PBEsol run on anatase TiO₂ supercell of 8 formula units with 1 Ti replaced by Pb and 1 O vacancy, single-domain Cm phase, lowest-energy configuration sampled, clamped at its stress-free lattice, 0 K, parent anatase axes ordered a ≤ b (remark: the same calculation in r2SCAN+rVV10 missed its lab check; the anatase cell is partly reconstructed; the cell is polar, so this may be a frozen ferroelectric's response) finished: average static dielectric constant = 33.7, static dielectric tensor component ε_aa = 42.3, static dielectric constant along b = 34.5, static permittivity ε_c = 24.2
r²SCAN run on polar orthorhombic (Pca21) ZrO2 with Ce on 6.25% of the cation sites, (111) film at -2% biaxial strain, one quasi-random Zr30Ce2O64 cell (remark: not checked against measurements) finished: tr(ε^S)/3 (static, relative) = 26.2, static relative permittivity ε_r along the film normal at constant strain = 27.6, tr(ε_∞)/3 = 5.17, κ along the long axis a (static, fixed strain) = 21.9, static dielectric constant along b at fixed strain = 27.2, polar-axis (c) static dielectric constant, strain-clamped = 29.5
r²SCAN run on titanium-doped tetragonal-phase HfO₂ (P42/nmc), doping level 6.25% of cation sites, lattice-matched to the polar phase's (111) plane under +3% biaxial strain, own minimum-energy orientation, cation disorder from a single Hf₃₀Ti₂O₆₄ SQS (remark: the same calculation in r2SCAN+rVV10 missed its lab check; the tetragonal cell is distorted, and is tetragonal only on average) finished: tr(ε^S)/3 (static, relative) = 34.4, clamped out-of-plane static dielectric constant, with the fourfold axis tilted about 55° from the normal = 26.4, lowest principal static κ at fixed strain = 18.6, median principal value of the static relative permittivity tensor, constant strain = 31.8, maximum principal value of the clamped static dielectric tensor (constant strain) = 52.9
r²SCAN run on polar orthorhombic (Pca21) Hf0.5Zr0.5O2 with Sc on 6.25% of the cation sites and compensating vacancies on 1.56% of the O sites, (001) film at +2% biaxial strain, one quasi-random Hf15Zr15Sc2O63 cell (remark: not checked against measurements) finished: tr(ε^S)/3 (static, relative) = 25.9, static relative permittivity ε_r along the film normal at constant strain = 27.0, tr(ε_∞)/3 = 4.81, κ along the long axis a (static, fixed strain) = 21.4, static dielectric constant along b at fixed strain = 29.1, polar-axis (c) static dielectric constant, strain-clamped = 27.0
PBEsol run on RP-phase Ba₂TiO₄, (001) film at +2% biaxial strain, space group Cmcm, the ideal Ruddlesden-Popper cell's axes a ≤ b, single domain at 0 K and fixed strain (remark: the same calculation in r2SCAN+rVV10 missed its lab check) finished: average static dielectric constant = 34.2, static dielectric constant ε_s normal to the film plane = 19.2, static dielectric tensor component ε_aa = 41.7, static dielectric constant along b = 41.7, static permittivity ε_c = 19.2
PBEsol run on polar orthorhombic (Pca21) ZrO2 with Ba on 3.12% of the cation sites and compensating vacancies on 1.56% of the O sites, (001) film at -2% biaxial strain, one quasi-random Zr31BaO63 cell (remark: not checked against measurements) finished: tr(ε^S)/3 (static, relative) = 24.9, static relative permittivity ε_r along the film normal at constant strain = 27.8, tr(ε_∞)/3 = 5.50, κ along the long axis a (static, fixed strain) = 21.5, static dielectric constant along b at fixed strain = 25.5, polar-axis (c) static dielectric constant, strain-clamped = 27.8
r²SCAN+rVV10 run on yttrium and gadolinium co-doped monoclinic HfO₂ (P21/c) on 3.12% and 3.12% of cation sites respectively, with 1.56% of O sites vacant for charge compensation, relaxed lattice parameters and positions (zero stress), one Hf₃₀YGdO₆₃ SQS, no configurational averaging finished: tr(ε^S)/3 (static, relative) = 17.2, lowest principal static κ at fixed strain = 14.4, median principal value of the static relative permittivity tensor, constant strain = 18.0, maximum principal value of the clamped static dielectric tensor (constant strain) = 19.3
LDA run on TiO₂:Ge (rutile, 5 Ge_Ti in 8 f.u.), one quasi-random cell, stress-free, space group Immm, the ideal rutile cell's axes a ≤ b, single domain at 0 K and fixed strain (remark: the same calculation in r2SCAN+rVV10 missed its lab check; undoped rutile TiO2 comes out much too soft) finished: average static dielectric constant = 33.4, static dielectric tensor component ε_aa = 38.2, static dielectric constant along b = 38.2, static permittivity ε_c = 23.8